- orthorhombic zinc tin oxide ZnSn2O5 (space group Cmcm): HSE volume per atom 13.0 Å³/atom
- monoclinic praseodymium nickel germanide PrNi3Ge2 (space group C2/m): r²SCAN volume per atom 15.6 Å³/atom
- orthorhombic zinc platinum oxide ZnPt3O6 (space group Cmmm): HSE calculated minimum direct band gap 1.28 eV
- Pd13Te3 (space group Fd-3m): r²SCAN G-modulus 25 GPa, E-modulus 71 GPa
- Pb4SnTeS4 (space group R3m): r²SCAN E_form -0.57 eV per atom
- tetragonal Hg2SiS4 (space group I-42m): HSE calculated band gap 2.22 eV
- (11-1)-oriented triclinic cadmium beryllium palladium oxide Cd15Be8PdO24 surface (space group P1): r²SCAN surface energy per unit area 0.95 J m⁻²
- monoclinic titanium gallium bismuth phosphide TiGa15Bi8P8 (space group C2): r2SCAN+rVV10 (remark: the magnetic order is undecided) largest atom-resolved magnetic moment 0.79 Bohr magnetons, saturation magnetisation μ_0M_s 0.01 T, energetic preference for ferromagnetism over the lowest-lying alternative ordering 0.0 meV per magnetic atom
- Ba4Nb2WO12 (space group R3m): r²SCAN volumetric mass density 6.78 g/cm^3, ΔE vs. competing phases -2 meV atom⁻¹, crystal binding energy relative to isolated atoms 6.42 eV per atom
- hexagonal antiperovskite Ba3SbN (space group P63/mmc): derived from a search for surface states (r2SCAN) semilocal Eg(surface)/Eg(bulk) 95 %
- cubic perovskite BaNbO3 (space group Pm-3m): r²SCAN volumetric mass density 6.70 g/cm^3, ΔE vs. competing phases -21 meV atom⁻¹, crystal binding energy relative to isolated atoms 6.51 eV per atom
- triclinic platinum indium sulfide PtIn31S32 (space group P1): r²SCAN volumetric mass density 5.14 g/cm^3, ΔE vs. competing phases 52 meV atom⁻¹, crystal binding energy relative to isolated atoms 3.39 eV per atom
- Nb3Ge (space group P42/n), (130) surface: r²SCAN surface energy per unit area 2.20 J m⁻²
- (100)-oriented orthorhombic promethium iridium silicide PmIrSi2 surface (space group Cmcm): r²SCAN vacuum work function 4.11 eV
- ScAl3N4 (space group Pm), (010) surface: r2SCAN+rVV10 E_vac − E_VBM (semilocal DFT) 5.29 eV, CBM depth below vacuum (semi-local functional) 1.16 eV
- Co3Al4 (space group R-3m), (0001) surface: RPBE (remark: on (0001), next to Al and Co) activation barrier Ea for N2(ads) dissociation calculated with the RPBE functional 1.59 eV, RPBE activation energy for N2 dissociation from the gas phase 1.21 eV, dissociative chemisorption energy of N2 with fragments on neighbouring sites at the RPBE level 0.42 eV, RPBE transition-state energy for N2 dissociation 1.208 eV